1. NbInS<sub>2</sub>Se<sub>2</sub> (Pm, #6): rev-vdW-DF2 density of states within about 0.4 eV of the Fermi level 0.276 states/eV per atom
2. LiInO (P4/mmm, #123), N-on-O substitution, site fraction 1/8: PBEsol density of states within about 0.4 eV of the Fermi level 0.215 states/eV per atom
3. Rh<sub>2</sub>CuSe<sub>4</sub> (I4<sub>1</sub>/amd, #141), Bi-on-Se substitution, site fraction 1/16: PBEsol (remark: doubtful: this method may have relaxed the cell to another structure than the given one) density of states within about 0.4 eV of the Fermi level 0.385 states/eV per atom
4. TiN (I4/mmm), Sn substituting for Ti, under +2.25% of biaxial strain in the (001) plane, 1 in 16: PBE density of states within about 0.4 eV of the Fermi level 0.407 states/eV per atom